Computed values

Within HSE06 hybrid DFT, a substitutional tin impurity at the indium site in hexagonal InGaO3 is found to have a transition level ε(+1/0) measured from the VBM of 3.25 eV and a transition level ε(+1/0) measured down from the CBM of 0.02 eV.

A tin vacancy in Zr3Sn2Se8 (C2/m) was studied in r2SCAN+rVV10 with HSE06 band edges (remark: further charges may be stable), where its transition level ε(0/-2) measured from the VBM equals 0.06 eV and its transition level ε(0/-2) measured down from the CBM equals 0.84 eV.

A substitutional iron impurity at the magnesium site in MgZn2Se3 (Cc) was studied in r2SCAN with HSE06 band edges, where its transition level ε(+1/0) measured from the VBM equals 0.95 eV, its transition level ε(+1/0) measured down from the CBM equals 1.83 eV, its transition level ε(0/-1) measured from the VBM equals 2.67 eV and its transition level ε(0/-1) measured down from the CBM equals 0.11 eV.

Within PBE0, Mg on Hf's site next to Zr on Hf's site in HfO2 (Pca21) is found to have a transition level ε(0/-2) measured from the VBM of 1.76 eV.

A substitutional neodymium impurity at the potassium site in rock-salt KH was studied in HSE06 hybrid DFT (remark: 4f levels left out), where its transition level ε(+2/+1) measured from the VBM equals 2.46 eV, its transition level ε(+2/+1) measured down from the CBM equals 2.04 eV, its transition level ε(+1/0) measured from the VBM equals 3.52 eV, its transition level ε(+1/0) measured down from the CBM equals 0.98 eV, its transition level ε(0/-1) measured from the VBM equals 4.40 eV and its transition level ε(0/-1) measured down from the CBM equals 0.10 eV.

A substitutional arsenic impurity at the germanium site in δ-GeS2 was studied in DD-RSH-CAM, where its transition level ε(+1/0) measured from the VBM equals 2.38 eV, its transition level ε(+1/0) measured down from the CBM equals 1.74 eV, its transition level ε(0/-1) measured from the VBM equals 2.63 eV and its transition level ε(0/-1) measured down from the CBM equals 1.48 eV.

Interstitial sodium complexed with a substitutional nitrogen impurity at the oxygen site in α-quartz SiO2 (P3221) was studied in r2SCAN meta-GGA, where its transition level ε(+1/0) measured from the VBM equals 1.74 eV.

Interstitial hydrogen in CaAl2Te4 (P4/nbm) was studied in HSE06 hybrid DFT, where its transition level ε(+1/-1) measured from the VBM equals 1.26 eV and its transition level ε(+1/-1) measured down from the CBM equals 0.72 eV.

C on P's site in SrP2 (P21/c) (site 4e at 0.16 0.69 0.33) was studied in HSE06 hybrid DFT, where its transition level ε(+1/0) measured from the VBM equals 0.14 eV, its transition level ε(+1/0) measured down from the CBM equals 1.31 eV, its transition level ε(0/-1) measured from the VBM equals 0.82 eV and its transition level ε(0/-1) measured down from the CBM equals 0.63 eV.

O vacancy in PbZrO4 (I41/a) was studied in HSE06 hybrid DFT (remark: further charges may be stable), where its transition level ε(+2/0) measured from the VBM equals 2.05 eV and its transition level ε(+2/0) measured down from the CBM equals 0.92 eV.

An arsenic vacancy in CuGa2AsS2 (I-4m2) was studied in r2SCAN with HSE06 band edges, where its transition level ε(+1/-1) measured from the VBM equals 0.33 eV and its transition level ε(+1/-1) measured down from the CBM equals 0.83 eV.

A substitutional beryllium impurity at the silicon site in 3C-SiC (F-43m) was studied in r2SCAN meta-GGA, where its transition level ε(0/-1) measured from the VBM equals 0.21 eV and its transition level ε(-1/-2) measured from the VBM equals 0.91 eV. Measurements on SiC (6H, P63mc) find a defect level above the valence band of 0.6 eV (for Be, acceptor, second of two levels, p-type, Hall effect). Measurements on SiC (phase not stated) find a defect level above the valence band of 0.6 eV (3e+17 carriers per cm³, for Be, 100 to 400 K, acceptor, electrical measurements).

A native ruthenium interstitial in LiMg2RuH7 (P63/mmc) was studied in r2SCAN with HSE06 band edges, where its transition level ε(+4/+2) measured from the VBM equals 1.94 eV, its transition level ε(+4/+2) measured down from the CBM equals 2.60 eV, its transition level ε(+2/+1) measured from the VBM equals 2.79 eV, its transition level ε(+2/+1) measured down from the CBM equals 1.76 eV, its transition level ε(+1/0) measured from the VBM equals 3.31 eV and its transition level ε(+1/0) measured down from the CBM equals 1.24 eV.

Within HSE06 hybrid DFT, a substitutional dysprosium impurity at the cadmium site in ordered Mg0.5Cd0.5Te (I-42d) (remark: further charges may be stable; 4f levels left out) is found to have a transition level ε(+1/-1) measured from the VBM of 2.36 eV and a transition level ε(+1/-1) measured down from the CBM of 0.09 eV.

A substitutional aluminum impurity at the magnesium site in MgTi2O2(PO4)2 (P21/c) was studied in r2SCAN with HSE06 band edges (remark: further charges may be stable), where its transition level ε(+1/0) measured from the VBM equals 3.86 eV and its transition level ε(+1/0) measured down from the CBM equals 1.21 eV.

A substitutional aluminum impurity at the hafnium site in Hf2TiS6 (C2/m) was studied in r2SCAN+rVV10 with HSE06 band edges, where its transition level ε(+1/-1) measured from the VBM equals 0.11 eV and its transition level ε(+1/-1) measured down from the CBM equals 1.20 eV.